{"compound": "tetragonal Mg6ZnIn", "space_group": "P4/mmm, no. 123", "method": "r²SCAN", "plasma frequency [eV]": 7.71, "√⟨v_F²⟩ [×10⁵ m/s]": 11.4, "bulk resistivity × electron mean free path [×10⁻¹⁶ Ω m²]": 9.71, "lowest plasma frequency ω_p [eV]": 7.55, "maximum plasma frequency [eV]": 7.79, "resistivity × MFP along the best axis [×10⁻¹⁶ Ω m²]": 9.46}
{"compound": "Ba2MnScTe5", "space_group": "Cmc21", "method": "HSE", "calculated bandgap energy [eV]": 0.00}